GGA-PBEsol gives NbCu7 (space group Fm-3m) a net spin moment of 0.20 μ_B/atom.